Relaxed structures from a DFT study of the reaction CH3* → CH3(g) (desorption of a radical) at a surface As atom on otherwise clean InAs(001)-β2(2×4)

They can include metastable forms and reference structures, such as a clean host or a free molecule. Learned potentials proposed many of the starting structures, and made any amorphous part.

A slab (As56CH27In44, net moment 1 μB), relaxed in r2SCAN+rVV10 with the first 56 atoms held:
128
Lattice="17.2042 0 0 0 17.2042 0 0 0 25" pbc="T T F"
H 0.987 0 6
H 3.314 0 6
H 7.615 0 6
H 9.589 0 6
H 11.916 0 6
H 16.217 0 6
H 3.314 4.301 6
H 5.288 4.301 6
H 7.615 4.301 6
H 11.916 4.301 6
H 13.89 4.301 6
H 16.217 4.301 6
H 0.987 8.602 6
H 3.314 8.602 6
H 7.615 8.602 6
H 9.589 8.602 6
H 11.916 8.602 6
H 16.217 8.602 6
H 3.314 12.903 6
H 5.288 12.903 6
H 7.615 12.903 6
H 11.916 12.903 6
H 13.89 12.903 6
H 16.217 12.903 6
As 2.15 0 6.994
As 6.452 0 6.994
As 10.753 0 6.994
As 15.054 0 6.994
As 2.15 4.301 6.994
As 6.452 4.301 6.994
As 10.753 4.301 6.994
As 15.054 4.301 6.994
As 2.15 8.602 6.994
As 6.452 8.602 6.994
As 10.753 8.602 6.994
As 15.054 8.602 6.994
As 2.15 12.903 6.994
As 6.452 12.903 6.994
As 10.753 12.903 6.994
As 15.054 12.903 6.994
In 2.15 2.15 8.514
In 6.452 2.15 8.514
In 10.753 2.15 8.514
In 15.054 2.15 8.514
In 2.15 6.452 8.514
In 6.452 6.452 8.514
In 10.753 6.452 8.514
In 15.054 6.452 8.514
In 2.15 10.753 8.514
In 6.452 10.753 8.514
In 10.753 10.753 8.514
In 15.054 10.753 8.514
In 2.15 15.054 8.514
In 6.452 15.054 8.514
In 10.753 15.054 8.514
In 15.054 15.054 8.514
As 12.897 2.104 9.966
As 4.324 2.18 10.025
As 0.049 2.252 9.963
As 8.621 2.27 10.026
As 8.622 6.34 10.025
As 4.326 6.424 10.03
As 12.896 10.712 9.966
As 4.323 10.793 10.022
As 8.624 10.824 10.034
As 0.049 10.855 9.964
As 8.619 14.947 10.021
As 4.325 15.035 10.028
As 12.97 6.441 10.145
As 17.193 6.414 10.128
As 12.972 15.046 10.133
As 17.193 15.019 10.129
In 8.699 0.006 11.345
In 4.374 8.612 11.447
In 8.746 8.564 11.395
In 4.38 0.006 11.468
In 16.973 0.126 11.473
In 16.953 8.725 11.465
In 13.332 0.072 11.555
In 13.123 4.16 11.618
In 4.425 4.298 11.63
In 13.277 8.689 11.576
In 13.172 12.783 11.587
In 4.425 12.914 11.629
In 17.116 4.227 11.694
In 8.713 4.322 11.731
In 17.125 12.833 11.693
In 8.68 12.889 11.689
As 2.092 0.017 12.843
As 6.57 0.01 12.845
As 2.082 8.622 12.827
As 6.566 8.637 12.827
As 10.947 17.164 12.784
As 10.952 8.535 12.873
As 2.242 4.297 13.202
As 10.893 4.281 13.238
As 2.245 12.916 13.202
As 10.887 12.903 13.207
As 15.174 0.911 13.263
As 15.112 3.414 13.25
As 6.537 4.284 13.312
As 15.162 9.513 13.256
As 15.116 12.017 13.253
As 6.532 12.923 13.312
In 2.898 1.993 14.339
In 10.232 1.959 14.283
In 2.836 6.622 14.312
In 2.872 10.603 14.321
In 10.234 10.59 14.283
In 2.895 15.229 14.32
In 10.184 15.203 14.313
In 6.396 6.681 14.551
In 6.51 10.542 14.632
In 6.564 1.899 14.668
In 10.945 6.587 14.712
In 6.551 15.31 14.651
As 8.632 7.505 15.859
As 8.678 1.24 16.231
As 4.41 7.371 16.236
As 4.439 9.853 16.24
As 8.627 9.947 16.217
As 4.459 15.964 16.244
As 4.466 1.243 16.254
As 8.646 15.961 16.251
C 8.495 6.926 17.735
H 8.501 5.836 17.754
H 7.562 7.296 18.156
H 9.34 7.312 18.299
